compound & space group & system & functional & result \\
\hline
Sc10Si3Sb3 & P-62m & antimony-121 Mössbauer spectra & r²SCAN & isomer shift (IS) at the Sb site relative to InSb 1.71 mm/s; Sb quadrupole coupling constant -4.88 mm/s; Vzz(Sb) 11.1 ×10²¹ V/m²; EFG asymmetry parameter η at the Sb site 0.10 \\
SrGeSe2 & Pmc21 & - & r2SCAN+rVV10 & second-order elastic constant C44 20.8 GPa; second-order elastic constant C55 29.4 GPa; second-order elastic constant C66 42.5 GPa \\